DFT results

Calculations on an O atom (bonded to 2 In and 2 Zn at 2.09 to 2.16 Å) in amorphous InGaZnO_x (In/Ga/Zn molar ratio 4/2/3) (defect-free, quenched sample 3) with LAK on r2SCAN geometries (remark: such values missed their lab check; a learned potential made the glass; the sign means little, as η is near 1) yield a NQCC C_Q for ¹⁷O of -1.76 MHz.